First-principles data

Within ωB97M-V//ωB97X-D3(BJ), Br⁻ production by DEA to gas-phase TaCl₂Br₃ with TaCl₂Br₂ as the neutral fragment (remark: not checked against measurements) is found to have a thermochemical threshold energy at 0 K of -0.55 eV.

the gas-phase dissociative ionization e⁻ + HfCl(OEt) → HfCl + OEt⁺ (rearranged) + 2 e⁻ was studied in CCSD(T)//ωB97X-D3(BJ) (remark: not checked against measurements; the spin-orbit correction may lower a closed shell slightly too much), where its thermochemical threshold energy at 0 K equals 11.78 eV.

the gas-phase dissociative ionization e⁻ + Zr(NMe2)2(OH)2 → Zr(NMe2)(OH)2⁺ + NMe2 + 2 e⁻ was studied in PBE0-D3(BJ)//ωB97X-D3(BJ) (remark: not checked against measurements), where its thermochemical threshold energy at 0 K equals 9.39 eV.

O⁻ production by DEA to gas-phase SnO(OH)₂ with Sn(OH)₂ as the neutral fragment was studied in B2GP-PLYP-D3(BJ)//ωB97X-D3(BJ) (remark: not checked against measurements), where its thermochemical threshold energy at 0 K equals 0.99 eV.

Within PBE0-D3(BJ)//ωB97X-D3(BJ), the gas-phase dissociative electron attachment e⁻ + In(MeCp)Me2 → In(MeCp)Me + CH3⁻ (remark: not checked against measurements) is found to have a thermochemical threshold energy at 0 K of 2.50 eV.

H atom elimination upon electron attachment to isolated NH₂F yielding NHF⁻ as fragments held weakly together was studied in r²SCAN-D4//ωB97X-D3(BJ) (remark: not checked against measurements), where its thermochemical threshold energy at 0 K equals 2.46 eV.

Within PBE0-D3(BJ)//ωB97X-D3(BJ), the gas-phase dissociative ionization e⁻ + TaCl4(acac) → TaCl4 + acac⁺ (rearranged) + 2 e⁻ (acac: acetylacetonato) (remark: not checked against measurements) is found to have a thermochemical threshold energy at 0 K of 12.63 eV.

Within B2GP-PLYP-D3(BJ)//ωB97X-D3(BJ), the gas-phase dissociative ionization e⁻ + SiMe(OEt)3 → Si(OEt)3 + CH3⁺ + 2 e⁻ (remark: not checked against measurements) is found to have a thermochemical threshold energy at 0 K of 13.82 eV.